Calculated properties

[optB88-vdW//PBE0-D3(BJ)] gas-phase reaction SiCl3N(CH3)2 → SiCl3NCH3 + CH3: reaction enthalpy at 298 K = 345.7 kJ/mol
[ωB97M-V//ωB97X-D3(BJ)] gas-phase abstraction from MoO2F2 by atomic hydrogen to form MoO2F and HF (remark: this method missed its lab check on transition metals' reaction enthalpies): reaction enthalpy at 298 K = -22.5 kJ/mol, Gibbs energy of reaction at 100 °C and 1 bar = -42.3 kJ/mol, Gibbs energy of reaction at 200 °C and 1 bar = -47.2 kJ/mol, Gibbs energy of reaction at 300 °C and 1 bar = -51.9 kJ/mol, Gibbs energy of reaction at 400 °C and 1 bar = -56.3 kJ/mol
[r²SCAN-D4//PBE0-D3(BJ)] gas-phase reaction Ru(dmpd)2 → Ru(dmpd) + dmpd, dmpd: 2,4-dimethylpentadienyl (remark: not checked against measurements): reaction enthalpy at 298 K = 431.4 kJ/mol
[ωB97M-V//ωB97X-D3(BJ)] gas-phase reaction Ru(cyclo[CHCHCHCHN])(EtCp) + Si(NH2)4 → Ru(EtCp)(NH2) + Si(NH2)3(cyclo[NCHCHCHCH]), second reactant: a molecular model of an amino group; surface modeled: silicon nitride (remark: not checked against measurements): reaction enthalpy at 298 K = 196.5 kJ/mol, Gibbs energy of reaction at 100 °C and 1 bar = 182.9 kJ/mol, Gibbs energy of reaction at 200 °C and 1 bar = 179.7 kJ/mol, Gibbs energy of reaction at 300 °C and 1 bar = 176.6 kJ/mol, Gibbs energy of reaction at 400 °C and 1 bar = 173.6 kJ/mol
[PW6B95-D3(BJ)//ωB97X-D3(BJ)] ligand redistribution SiF4(g) + Al(C2H5)3(g) → SiF3CH2CH3(g) + Al(C2H5)2F(g) (remark: not checked against measurements): reaction enthalpy at 298 K = -77.1 kJ/mol
[rev-vdW-DF2//PBE0-D3(BJ)] gas-phase reaction ScBr3 → ScBr2 + Br (remark: not checked against measurements): reaction enthalpy at 298 K = 428.1 kJ/mol
[r²SCAN-D4//PBE0-D3(BJ)] gas-phase reaction RuCpEt(CO)2 + NH3 → RuEt(NH2)(CO)2 + CpH (remark: not checked against measurements): reaction enthalpy at 298 K = 181.6 kJ/mol
[PBE0-D3(BJ)] gas-phase reaction Nb(NMe2)5 + H2 → NbH(NMe2)4 + HNMe2 (remark: not checked against measurements): reaction enthalpy at 298 K = 43.9 kJ/mol, reaction entropy at 298 K and 1 bar = 89 J/(mol K)
[PBE0-D3(BJ)//ωB97X-D3(BJ)] gas-phase ligand exchange Ti(N(CH3)2)4 + AlCl3 → Ti(N(CH3)2)3Cl + Al(N(CH3)2)Cl2 (remark: not checked against measurements): reaction enthalpy at 298 K = -56.5 kJ/mol
[PBE0-D3(BJ)//ωB97X-D3(BJ)] gas-phase reaction MoOCl4 + SiH3OH → MoO(OSiH3)Cl3 + HCl, second reactant: a molecular model of a lone silanol, in its smallest model; surface modeled: silica (remark: not checked against measurements): reaction enthalpy at 298 K = -18.1 kJ/mol
[PBE0-D3(BJ)//ωB97X-D3(BJ)] gas-phase reaction Hf(CH3)2Cp2 + SiH3OH → Hf(OSiH3)(CH3)Cp2 + CH4, second reactant: a molecular model of a lone silanol, in its smallest model; surface modeled: silica (remark: not checked against measurements): reaction enthalpy at 298 K = -189.3 kJ/mol
[r²SCAN-D4//PBE0-D3(BJ)] the gas-phase reaction CoCl2 + SiH4 → CoHCl + SiH3Cl (remark: not checked against measurements): reaction enthalpy at 298 K = 84.8 kJ/mol
[ωB97M-V//PBE0-D3(BJ)] gas-phase reaction SiCl4 + HF → SiFCl3 + HCl: reaction enthalpy at 298 K = -51.3 kJ/mol, Gibbs energy of reaction at 298 K and 1 bar = -55 kJ/mol, Gibbs energy of reaction at 500 K and 1 bar = -58 kJ/mol, Gibbs energy of reaction at 700 K and 1 bar = -60 kJ/mol
[r²SCAN-D4//ωB97X-D3(BJ)] ligand redistribution PtCl2(CO)2(g) + AlH3(g) → PtHCl(CO)2(g) + AlH2Cl(g) (remark: not checked against measurements): reaction enthalpy at 298 K = -136.9 kJ/mol
[PW6B95-D3(BJ)//ωB97X-D3(BJ)] the gas-phase reaction Si(CH3)2(N(CH3)2)2 + Si(NH2)4 → Si(CH3)2(NH2)(N(CH3)2) + Si(NH2)3(N(CH3)2), second reactant: a molecular model of an amino group; surface modeled: silicon nitride (remark: not checked against measurements): reaction enthalpy at 298 K = 5.3 kJ/mol
[r²SCAN-D4//ωB97X-D3(BJ)] gas-phase reaction Al(CH3)3 + Si(O)(OSiH3)3 → Al(CH2)(CH3)2 + Si(OH)(OSiH3)3, second reactant: a molecular model of a non-bridging oxygen, which is an Si-O radical; surface modeled: silica (remark: not checked against measurements; the pair has a much lower bound form, so the molecule may stay on the site instead): reaction enthalpy at 298 K = -96.7 kJ/mol
[r²SCAN-D4//PBE0-D3(BJ)] gas-phase reaction Si(nPr)Cl3 + HF → Si(nPr)FCl2 + HCl: reaction enthalpy at 298 K = -51.0 kJ/mol
[optB88-vdW//PBE0-D3(BJ)] gas-phase reaction Hf(N(CH3)2)3Cp → Hf(N(CH3)2)2(CH3N)Cp + CH3 (remark: not checked against measurements): reaction enthalpy at 298 K = 304.4 kJ/mol
[ωB97M(2)//PBE0-D3(BJ)] gas-phase reaction Ag(iPr-amd) + H2O → Ag(OH) + HiPr-amd, iPr-amd: N,N'-diisopropylacetamidinato (remark: not checked against measurements): reaction enthalpy at 298 K = 60.2 kJ/mol
[CCSD(T)//PBE0-D3(BJ)] gas-phase reaction cyclo[C(CH(CH3)2)CH2CH2CH(CH3)CH2CH] → cyclo[C(CH(CH3)2)CHCH2CH(CH3)CHCH] + H2 (remark: not checked against measurements): reaction enthalpy at 298 K = 114.1 kJ/mol
[CCSD(T)//PBE0-D3(BJ)] the gas-phase reaction AlH2(MeCp) → AlH(MeCp) + H (remark: not checked against measurements): reaction enthalpy at 298 K = 336.4 kJ/mol
[ωB97M(2)//PBE0-D3(BJ)] the gas-phase reaction Fe(iPr-amd)2 + HF → FeF(iPr-amd) + HiPr-amd, iPr-amd: N,N'-diisopropylacetamidinato (remark: not checked against measurements): reaction enthalpy at 298 K = 2.4 kJ/mol
[ωB97M-V//PBE0-D3(BJ)] gas-phase reaction AlH2(OMe) → AlH + MeOH (remark: not checked against measurements): reaction enthalpy at 298 K = 247.7 kJ/mol, Gibbs energy of reaction at 298 K and 1 bar = 209 kJ/mol, Gibbs energy of reaction at 500 K and 1 bar = 182 kJ/mol, Gibbs energy of reaction at 700 K and 1 bar = 156 kJ/mol
[ωB97M(2)//PBE0-D3(BJ)] gas-phase reaction LaMe3 + H2O → LaMe2(OH) + CH4 (remark: not checked against measurements): reaction enthalpy at 298 K = -203.3 kJ/mol